Calculated properties

r2SCAN run on amorphous phase of In-Ga-Zn-O with 4:2:3 cation stoichiometry, O atom (bonded to 1 In, 1 Ga and 1 Zn; 2.22 Å from the defect) at interstitial H (charge +1; as a hydroxyl; nearest metals In at 2.6 Å, In at 2.7 Å, Zn at 2.9 Å, In at 3.2 Å and In at 3.3 Å) (remark: such values missed their lab check; a learned potential made the glass; the sign means little, as η is near 1) finished: ¹⁷O quadrupole coupling C_Q (eQV_zz/h) = 3.68 MHz, EFG asymmetry parameter η = 0.99
r2SCAN+rVV10 run on Mo(110), with half a layer of O in threefold hollows (2×1), C atom (bonded to H and 2 C; one of 4 alike) of intact adsorbed benzotriazole, coverage 0.89 per nm² finished: d(C–H) = 1.08 Å, C–C bond length = 1.39 Å, z − z(top heavy atom of the adsorbate-free surface) = 2.5 Å
PBEsol ΔSCF on r2SCAN+rVV10 geometries run on amorphous Al2O3 with 7.2 OH per nm², surface Al atom (bonded to 5 O, and to N of the adsorbate; 1.8 Å below the adsorbate-free surface's top heavy atom) beside intact adsorbed SiH3(NEt2), coverage 0.90 per nm² (remark: its lab check passed, but had no case like this; one small patch, and a learned potential made the glass; the surface is metastable, as it has a lower form) finished: Al 2p3/2 binding energy shift relative to the substrate peak = 0.64 eV
RPBE//rev-vdW-DF2 run on the reaction Sc(cyclo[CCHCHCHCH])(Cp)* → Sc(Cp)* + cyclo[CCHCHCHCH]* on Al/Sc-terminated Al3Sc(111) (remark: this method puts whole depositions too far uphill) finished: reaction energy for separately adsorbed reactants and products = 0.36 eV
RPBE + Boltzmann transport run on hcp Pb [P6_3/mmc] (remark: the phonons aren't converged; the lattice has imaginary phonons at 295 K in one or more functionals; the mean free path is too short for Boltzmann transport to be reliable) finished: electron mean free path in the a direction at 295 K, as the ρλ product over the electron-phonon resistivity = 3.74 nm, electron mean free path in the c direction at 295 K, as the ρλ product over the electron-phonon resistivity = 3.82 nm, electron mean free path along [100], weighted by contribution to the current, at 295 K = 4.17 nm, λ_e along c (current-weighted, T = 295 K) = 4.67 nm
harmonic transition-state theory on RPBE//rev-vdW-DF2 run on CH3C(a) → CH2C(a) + H(a) on the Cu(111) facet finished: log₁₀ of the forward rate constant k_f (s⁻¹) at 200 °C = -0.7, log₁₀ of the forward rate constant k_f (s⁻¹) at 300 °C = 1.6, log₁₀ of the forward rate constant k_f (s⁻¹) at 400 °C = 3.2, log10 of the reverse reaction rate per site in s⁻¹ at unit coverages and 300 °C = 4.4
r2SCAN ΔSCF run on amorphous HfO2 between TiN(001) electrodes with 5.2 more O per nm², Ti atom (bonded to 5 O at 1.77 to 2.49 Å and 1 N at 2.23 Å; bonded to the added O; 2.0 Å into the amorphous HfO2 from the electrode's outer plane) at interstitial O (1.5 Å into the amorphous HfO2 from the electrode's outer plane) in a stack (remark: atoms' shifts narrowly missed their lab check; one small model of the interface; the stack has a lower, rebuilt form; includes a wider rearrangement of the stack; atoms move off their sites; a final state screened by an electron from the metal, up to 1 eV under the poorly screened one) finished: Ti 2p3/2 core-level binding energy referenced to E_F and calibrated against one experimental peak = 456.79 eV, ΔE_B(Ti 2p) relative to the electrode-interior average without the defect = 1.74 eV
HSE06-D3(BJ)//r2SCAN+rVV10 run on amorphous Si3N4 with 4.3×10¹⁴ cm⁻² NH2 and 4.3×10¹⁴ cm⁻² NH, inhibitor layer of hexafluoroacetylacetone (enol) (bound by Hhfac + NH2* → C5HO2F6* + NH3), surface cell area 1.16 nm² (remark: r2SCAN+rVV10 missed its lab check on layers' densities and losses; one patch of a glass that a learned potential made; the slab has a lower form) finished: saturation packing density, limited by available sites or by a loss of over 0.5 eV in energy gain relative to the first molecule = 1.7 molecules per nm²
r2SCAN run on fcc Rh symmetric tilt Σ5 (210)/[001] GB with Ta solute, most favorable segregation site, 1 solute per 0.81 nm² finished: r_min(Ta–Rh) measured from the solute = 2.60 Å, net atomic charge of the Ta solute (Bader) = 1.62 e, Ta solute Voronoi volume = 14.0 Å^3
r2SCAN with HSE06 band edges run on PbZrO3 [Pbam], substitutional P impurity at the Zr site (P_Zr) (remark: this method missed its lab check) finished: upper limit of the stable charge-state range = 1 e, minimum stable charge state = -1 e
optB88-vdW//r2SCAN+rVV10 run on clean Ru(0001) surface, reaction HfCl4 → HfCl3* + Cl* at a full inhibitor layer of methanesulfonic acid (bound by MeSO3H → CH3SO3* + ½ H2; 5.7 per nm²), surface cell area 1.57 nm² (remark: not checked against measurements; includes a rearrangement of the surface; the inhibitors move aside, over an unknown barrier; the top may be a constrained point on the way into the layer) finished: saddle-point energy relative to the isolated reactants = 0.01 eV, ΔE_TS, inhibited minus uninhibited surface, each at its best site = 2.25 eV
LAK on r2SCAN geometries run on amorphous In-Ga-Zn oxide (In:Ga:Zn = 1:1:2), O atom (bonded to 2 In and 2 Zn at 2.03 to 2.20 Å), defect-free, quenched sample 4 (remark: such values missed their lab check; a learned potential made the glass; the sign means little, as η is near 1) finished: ¹⁷O quadrupole coupling C_Q (eQV_zz/h) = 1.57 MHz
PBE0-D3(BJ) run on gaseous SiCl3(NCO) finished: Si-Cl bond length (central atom to ligand) = 2.024 Å, Si-N bond length (central atom to ligand) = 1.680 Å, intrinsic atomic orbital charge on the central Si = 1.27 e, QTAIM charge on the central Si = 3.05 e
r2SCAN ΔSCF on r2SCAN+rVV10 geometries run on Ir(111), with a quarter layer of O in fcc hollows (2×2), Cl atom (bonded to Ir of the surface) of reacted PCl3 (split into Cl2P (on Ir and O) and Cl (on Ir)), coverage 0.98 per nm² (remark: its lab check passed, but had no case like this; other products may be lower) finished: Cl 2p3/2 core-level binding energy relative to E_F (calibrated against one experimental peak) = 196.87 eV
transition-state theory on optB88-vdW//r2SCAN+rVV10 run on Cu2O(100) with 5.6 bridging OH per nm² (a model of copper's native oxide), reaction [C6H6N]* + Hf(NMe2)4 → NMe2* + [C6H6N]Hf(NMe2)3 (Hf(NMe2)4 = tetrakis(dimethylamido)hafnium) at a full inhibitor layer of aniline (bound by aniline + OH* → C6H6N* + H2O; 4.2 per nm²), less one molecule per cell,, 1.43 nm² cell, gas at 10 Pa (remark: not checked against measurements; a higher saddle may lie on the way; an unconfirmed saddle; in the adsorbed product the ligand only bridges to the surface; the separated products may be too high; with estimated vibrations) finished: log₁₀ of the net reaction rate per surface site (s⁻¹) at 150 °C, side reactions ignored = -23.8, log₁₀ of the net reaction rate per surface site (s⁻¹) at 250 °C, side reactions ignored = -20.5, log₁₀ of the net reaction rate per surface site (s⁻¹) at 350 °C, side reactions ignored = -18.2
RPA+rSE@PBEsol//r2SCAN+rVV10 run on Mo(CO)6 on 2×1-reconstructed Si0.5Ge0.5(100) with both atoms of each dimer capped by one H, undissociated, 0.82 molecules/nm² (remark: not checked against measurements; one random arrangement of the alloy) finished: adsorption energy, negative when adsorption is favourable = -0.45 eV
RPBE//r2SCAN+rVV10 run on aluminum (111) surface, bare before adsorption, with 21.8 × 10¹⁴ F atoms/cm² adsorbed, reaction HF(g) → F(surface) + 1/2 H2(g), 0.83 nm² supercell (remark: r2SCAN+rVV10 missed its lab check; a rebuilt layer, which a real surface needn't reach) finished: coverage-averaged reaction energy, 0 → this coverage = -1.49 eV
RPBE ΔSCF on r2SCAN+rVV10 geometries run on clean W(110) surface, Cl atom (in Cl3W; bonded to W, and to W of the surface) of reacted WCl5 (split into Cl3W (on W) and 2 × Cl (on W)), coverage = 0.88/nm2 (remark: not checked against measurements; other products may be lower) finished: BE(Cl 2p3/2) + Φ(adsorbate-free surface) − BE(Cl 2p3/2, Cl bonded to H in HCl gas) = -3.60 eV
B2GP-PLYP-D3(BJ)//ωB97X-D3(BJ) run on dissociative ionization of gas-phase SiH2ClBr by electron impact to give SiHClBr⁺ + H + 2e⁻ (remark: not checked against measurements) finished: thermochemical threshold at 0 K = 11.42 eV
ωB97M-V without VV10//ωB97X-D3(BJ) run on gaseous MgCl(OMe), name: chloro(methoxo)magnesium (remark: not checked against measurements) finished: electronic contribution to the mean static polarizability = 7.79 Å^3
CCSD(T)//ωB97X-D3(BJ) run on the gas-phase dissociative electron attachment e⁻ + AlCl(OSiH3) → Al(OSiH3) + Cl⁻ (remark: not checked against measurements) finished: thermochemical threshold at 0 K = -0.60 eV
LAK on r2SCAN geometries run on amorphous InGaZnO4 quenched at 270 K/ps, defect-free (remark: such values missed their lab check, which had only other elements; a learned potential made the glass) finished: mean absolute ¹¹⁵In quadrupolar coupling constant C_Q averaged over 8 quenched samples = 209 MHz, smallest site-averaged ¹¹⁵In C_Q magnitude among 8 quenched models = 195 MHz, highest per-sample mean magnitude of the ¹¹⁵In nuclear quadrupole coupling constant C_Q across 8 quenched samples = 224 MHz, scatter (1σ) of the mean size of the quadrupole coupling C_Q of ¹¹⁵In (over 8 quenched samples) = 12 MHz
HSE06 run on α-Ga2O3 [R-3c], Ti on Ga's site (remark: this method missed its lab check on levels) finished: free-to-bound emission linewidth at 300 K (hole capture in charge state 0) = 0.72 eV
r2SCAN+rVV10 run on (111)-oriented TiN terminated by a full monolayer of NH instead of the next plane of nitrogen, Mo(CO)6 adsorbed, surface cell area 0.93 nm² finished: adsorption-induced dipole moment per cell, positive if its positive end points away from the surface = -0.28 e Å, ΔWF upon adsorption = 0.53 eV, zero-point energy (ZPE) contribution to the adsorption energy = -0.01 eV, adsorption entropy from harmonic vibrational frequencies at 250 °C and 1 bar = -161 J/(mol K)